DFT results

At the r2SCAN+rVV10 level, a loss peak (mostly the O-H stretch of weakly hydrogen-bonded OH bonded to Si; the lower in wavenumber of 2 such) in the infrared difference spectrum (after less before, reacting groups only, field normal to the surface, 20 cm-1 line width) of the step O-H* + SiMe2(NMe2)2 → O-SiMe2(NMe2)* + HNMe2 on (101) surface of α-cristobalite SiO2 with 4.9 Q³ silanols/nm² (cell area 1.6 nm²) (remark: such values missed their lab check in r2SCAN+rVV10; the product may have lower forms) shows an ω_harm of 3696 cm-1.
At the PBEsol at r2SCAN's lattice level, the V_In–Si_Ga pair in CuAu-I ordered In0.5Ga0.5As (In and Ga in alternate (001) planes (the real alloy is mostly random), charge 0, C1 symmetry, local vibrational mode: the 3rd highest of 3) shows a harmonic wavenumber for a supercell of 64 lattice sites with single-k-point sampling of 325 cm-1.
At the HSE06 at r2SCAN's lattice level, a vacancy of Ge next to interstitial H in rutile GeO2 (space group P42/mnm) (charge -3, Cs symmetry, local vibrational mode: the 2nd highest of 2, a bend or wag of H across its bond to O) shows a harmonic vibrational wavenumber of 1231 cm-1.
According to r2SCAN, the Zr_Y–Si_Y pair in cubic Y2O3 (charge 0, C1 symmetry, local vibrational mode: the highest of 3) (remark: its lab check passed, but had no case like this) has a harmonic vibrational wavenumber of 757 cm-1, a harmonic wavenumber for ²⁸Si → ³⁰Si isotopic substitution at the Si atom of the defect of 747 cm-1 and a harmonic frequency ω with an O atom 1.70 Å away from the defect's Si labeled as ¹⁸O instead of ¹⁶O of 745 cm-1.